clean MgO(100) after replacing O with 2 F at 2.8 nm⁻², recoil ejection of MgF from the surface, kick along the outward normal to the group MgF as a whole with ligands that it shared with its neighbours, which has 3 Mg-F and 1 F-Mg bonds to the surface and whose Mg is outermost, 1.41 nm² cell at 0 K, one trajectory after a recoil of 15.66 eV by r²SCAN molecular dynamics => maximum restoring force on MgF 4.26 eV/Å, vertical displacement of MgF at maximum force 1.40 Å, ejection angle from the surface normal as the MgF clears the surface 29 degrees, surface-parallel component of the MgF translational energy at escape 0.45 eV, kinetic part of the MgF rovibrational energy at escape 2.49 eV, slab kinetic energy as MgF clears the surface 1.37 eV
amorphous Ga-Zn mixed oxide with a molar Ga-to-Zn ratio of 1:1, O atom (bonded to 1 Ga and 3 Zn; to 1 Ga and 2 Zn without the defect; 3.02 Å from the defect) at an O vacancy holding two H (charge 0; as two H on metals; the missing O was bonded to 2 Ga and 1 Zn; nearest metals Ga at 1.7 Å, Ga at 2.9 Å, Ga at 3.1 Å, Zn at 3.6 Å and Ga at 3.7 Å) by DFT-r2SCAN (remark: such values missed their lab check; a learned potential made the glass; includes a lasting rearrangement of the glass) => ¹⁷O quadrupole coupling constant (C_Q) 3.14 MHz, quadrupolar asymmetry parameter η_Q 0.70
an NbOI2-type monolayer of NbOBr2, at +2% strain along the halogen-bridged axis with the other axis held, uniform polarization reversal at fixed lattice by r²SCAN+rVV10 (remark: not checked against measurements) => polarisation switching barrier 15.05 meV per 8-atom cell
bare Al(111), C atom (in C8H13Pt; bonded to 3 H and Pt; one of 2 alike) of the adsorbed product of the step Pt(MeCp)Me3 → Pt(MeCp)Me2* + Me*, coverage 0.91 per nm² by r²SCAN ΔSCF on r²SCAN+rVV10 geometries (remark: its lab check passed, but had no case like this; the product may have lower forms) => binding energy of the C 1s photoemission line (zero at the Fermi level, calibrated using one measured line) 283.83 eV
Si [Fd-3m], interstitial Hf at the perfect 60° dislocation, Burgers vector 1/2⟨110⟩, line along ⟨110⟩, glide plane (111), core structure: glide set, with a 5/7 ring and its core atoms paired along the line, one defect per 15.4 Å of line by DFT-r2SCAN => nearest-neighbor distance of Hf at the dislocation core, charge state +1 2.60 Å, Löwdin atomic charge of Hf at the dislocation core (defect charge state +1) 0.51 e, m_Hirshfeld(Hf) at the dislocation core, q = +1 0.23 Bohr magnetons, lowest-energy site to core center distance (q = +1) 2.2 Å, excess Voronoi cell volume in the defect-free core at its preferred segregation site (charge state +1) 6.7 %
titanium disilicide [Cmcm], Nb replacing Ti (NbTi) by DFT-r2SCAN => net Bader charge of niobium 0.90 e, magnetic moment on the Nb atom 0 Bohr magnetons, defect relaxation volume 2.2 Å3, shortest Nb-Si interatomic distance 2.61 Å, shortest Nb-Ti interatomic distance 3.33 Å
clean Pd(111) surface, surface Pd atom (bonded to 9 Pd, and to Xe of the adsorbate; level with the adsorbate-free surface's top heavy atom) beside reacted XeF2 (split into Xe (on Pd) and 2 × F (on Pd)), coverage 0.95 × 10¹⁴ cm⁻² by RPBE ΔSCF on r²SCAN+rVV10 geometries (remark: its lab check passed, but had no case like this; other products may be lower) => binding energy of the Pd 3d5/2 photoemission line (zero at the Fermi level, calibrated using one measured line) 334.90 eV, Pd 3d5/2 relative binding energy (substrate line set to zero) -0.19 eV
polar orthorhombic hafnia [Pca21], H-Al pair (H_i–Al_Hf), charge -1, spin 1/2, about C1 symmetry, nucleus: Al with 6 O at 1.87 to 2.04 Å, part of the defect, 3.9 Å from the atom with the most spin by DD-PBE0 on HSE06 geometries (remark: this charge is never the stable one; the electron may be partly the host's own) => ²⁷Al C_Q 3.00 MHz, Voronoi spin population of the atom 0.000 electrons
cubic BN (F-43m) with S on 1.56% of the N sites (1.3×10²¹ cm⁻³), periodic array of neutral dopants, at the undoped r2SCAN lattice, no spin-orbit coupling by TASK on r²SCAN geometries (remark: the same calculation in HSE06 missed its lab check) => rigid-band electron optical effective mass of the undoped host at equal carrier density 0.397 mₑ, bare plasma frequency ω_p of the pristine host under rigid-band n-type doping to the same carrier density 2.15 eV
a-InGaZnO4 (low density, 4.75 g/cc), O vacancy holding one H (charge 0; as H on metal; the missing O was bonded to 1 In, 1 Ga and 1 Zn; nearest metals In at 2.1 Å, Zn at 2.1 Å, Ga at 3.0 Å, Ga at 3.5 Å and Zn at 3.7 Å) by HSE06 on r²SCAN geometries (remark: not checked against measurements; a learned potential made the glass; this form is never the stable one in HSE06) => overall ESR hyperfine broadening from In, Ga and H nuclei (standard deviation σ) 750.7 mT, standard deviation of the full EPR spectrum due to In, Ga and H hyperfine splittings excluding the largest-contributing nucleus 7.2 mT, spin-density participation ratio normalised to a cell of about 170 atoms 0.015
single W adatom on Cu(100) with Ru in a quarter of its top layer by r²SCAN+rVV10 (remark: this method missed its lab check on metal adatoms; the adatom is metastable, as it's lower once it enters or rearranges the surface; the slab's magnetism may be an artefact; the added element's arrangement is assumed) => energy change on adsorbing an isolated atom on the surface (negative if bound) -5.502 eV
hydrogen interstitial close to the amorphous La2O3/amorphous SiO2 interface, host a-SiO2, depth from interface 2: 3.5 Å, bonded neighbors: 1 O at q = +1, 1 Si at q = -1 by DFT-r2SCAN (remark: one site in one model; not converged with the cell's size; its depth differs with its charge; the same calculation in HSE06 missed its lab check) => disproportionation energy U_eff for 2 D^q → D^(q+1) + D^(q−1), q = 0 -4.13 eV